Calculated properties

| crystal | space group | system | theory | remark | ΔHf [eV/atom] |
|---|---|---|---|---|---|
| AuBiCl4 | Cmmm | - | PBE+D3(BJ) | - | -0.68 |
| TiMo2SiC4 | P3m1 | ordering with P3m1 symmetry, 30% of pairs unlike | PBEsol | - | 0.21 |
| SrIn2TiO6 | R32 | - | BLYP | - | -2.14 |
| Fe2Co5Pt3 | P3m1 | - | WC | doubtful: it includes the strain energy of another functional's geometry | 0.11 |